Simulation summary

Formula; Symmetry; Method; Remark; Calculated band gap [eV]
KAgPuS3 (potassium silver plutonium sulfide); Cmcm; r2SCAN+rVV10; -; 0.32
Rb3Sc2Cl9 (rubidium scandium chloride); R-3c; HSE06 hybrid DFT; -; 5.31
SnSO4; P-1; GW (G0W0@r2SCAN); -; 5.62
TiPdGe (titanium palladium germanide); P-62m; HSE06 hybrid DFT; -; 0.00
Ce2Th2Te7 (cerium thorium telluride); Cm; HSE06 hybrid DFT; -; 0.07
C2H9NO6P2; P-1; GW (G0W0@r2SCAN); -; 9.20
Ba2LaInSe5; Cmc21; r2SCAN+rVV10; -; 1.46
Pd4Cu; I4/mmm; r2SCAN meta-GGA; -; 0.00
Ni-Pt compound Ni4Pt5; C2/m; r2SCAN meta-GGA; -; 0.00
Y2SiO4(CO3); P-1; HSE06 hybrid DFT; -; 6.88
Pd-Pt compound Pd4Pt3; C2/m; HSE06 hybrid DFT; -; 0.00
Ca2ThH8 (calcium thorium hydride); Immm; HSE06 hybrid DFT; -; 2.24
NbWO4 (niobium tungsten oxide); Cmmm; HSE06 hybrid DFT; -; 0.00
PdCrBr6 (palladium chromium bromide); C2/m; HSE06 hybrid DFT; -; 1.33
YSc5Pd4; P4/mmm; r2SCAN meta-GGA; -; 0.00
CrMoO4 (chromium molybdenum oxide); C2/c; HSE06 hybrid DFT; -; 1.97
Ca(NH3BH3)2(BH4)2; Aea2; HSE06 hybrid DFT; -; 7.08
In3VO7 (indium vanadium oxide); Cmcm; HSE06 hybrid DFT; -; 2.66
Ba2BiGeS5; Cmc2_1; r2SCAN+rVV10; -; 0.00
Ho2HgO4 (holmium mercury oxide); C2/m; HSE06 hybrid DFT; 4f levels left out; 3.66
MgV4O10; Pmm2; HSE06 hybrid DFT; -; 1.64
Na2UNpN4 (sodium uranium neptunium nitride); P2/m; HSE06 hybrid DFT; -; 1.30
Am2OCl8; Immm; HSE06 hybrid DFT; -; 0.86
Sr2LaTi2O7; Cm; HSE06 hybrid DFT; -; 0.00